Computed values

NiTi$_2$ (Fm$\bar{3}$m, #225), on the lattice of NiCu2 by SevenNet-l3i5 (machine-learned potential) (remark: without LO-TO splitting) → highest Γ-point phonon frequency 315 cm^-1
Al$_5$P$_4$As (I$\bar{4}$, #82), on the lattice of Al5P4Sb by PET-OMat-S (machine-learned potential) (remark: without LO-TO splitting) → highest Γ-point phonon frequency 399 cm^-1